ScNaRb2As2O6 [P-3m1, trigonal] | DFT (r2SCAN) | magnetization M: 0.00 μB per atom
HeCo2F6 [C2] | r²SCAN+U | magnetization M: 0.00 μB per atom